Simulation summary

trigonal CaCd₂P₂(112̄0) slab (space group P3̄m1), 8.6 Å film by PBE => ionization potential 4.35 eV
orthorhombic O₂Zr(100) slab (space group Pca2₁), 5.3 Å film by PBE => ionization potential 7.31 eV
monoclinic S₂SnSr(010) slab (space group P2₁/c), 5.8 Å film by r²SCAN => ionization potential 4.04 eV
Se₂Sn, free-standing 2D crystal by PBEsol => ionization potential 5.93 eV